Q: What does PBE give for neutral V(O) (next to 1 Ti) in PZT 50/50 (space group P4mm) (supercell size: 30 atoms) (remark: doubtful)?
A: The net spin moment of the cell is 0.118 μB and the largest spin moment on one atom is 0.037 μB.

Q: What does PBEsol give for Au(Cd) in wurtzite cadmium sulphide (space group P6₃mc) (1/18 substitution) (remark: doubtful)?
A: The net spin moment of the cell is 0.253 μB and the largest spin moment on one atom is 0.057 μB.

Q: What does HSEsol give for Bi(Se) (site 1 of 2) in ε-indium monoselenide (6.25% Bi doping) (remark: doubtful)?
A: The net spin moment of the cell is 0.500 μB and the largest spin moment on one atom is 0.222 μB.

Task: estimate the B3LYP result for Si(Ga) (next to 4 As) in Ga₂AlPAs₂ (space group P3m1) (25% Si doping) (remark: doubtful).
Answer: net spin moment of the cell 0.375 μB and largest spin moment on one atom 0.087 μB